PBE gives zinc-blende gallium antimonide (F4̄3m) (remark: doubtful) a largest normal-mode wavenumber at the simulation cell's Brillouin-zone center of 194.8 cm^-1.
PBEsol predicts that Cd₄S₂SeTe (Pm) (remark: doubtful: the gap is so narrow that the bands may be inverted) has an electron effective mass of 0.06 m_e.
PBEsol predicts that the Ni₃Sn (100) surface (Pmmn) (10.5-Å-thick slab) has a mean distance to the closest neighbouring atom of 2.521 Å, a slab thickness between the outermost nuclei of 8.718 Å and a minimum interatomic distance of 2.483 Å.
PBEsol predicts that Mg-site Ag in cubic magnesium silicide (1 of 32 replaced) (remark: doubtful) has a ΔE_sub of 0.56 eV.
PBEsol predicts that the (11-20) surface of CdZnSeTe (R3m) (8.6 Å film) has an ionization potential of 5.47 eV.
PBE0@PBE gives the (100) surface of In2SeS (Pmn21) (4.1 Å film) an ionization potential of 6.43 eV.
PBE gives the (100) surface of Li₃PSe₄ (lithium tetraselenophosphate) (I4̄2m) (14.9-Å-thick slab) a γ_surf of 0.34 J/m2.
HSE06@PBE gives a sheet of MoSTe (Cm) (2 layers) (remark: doubtful) an ionization potential of 5.50 eV.
PET-MAD-S 1.6 (machine-learned potential) gives In₄Al₂As₃N₃ (Cm) a volume of 19.3 Å³ per atom.
r²SCAN predicts that the Nb₂Cr₂CN (110) surface (P4mm) (8.6-Å-thick slab) has a work function Φ of 4.14 eV.
rVV10 predicts that a two-dimensional structure of Zn₂PBr (R3m) (1L) (remark: doubtful) has an electron affinity of 3.95 eV.
PBE predicts that Zr-site La in BaSrHfZrO₆ (P4/mmm) (1 of 4 replaced) (remark: doubtful: it includes the strain energy of another functional's geometry) has a ΔE_sub of 4.84 eV.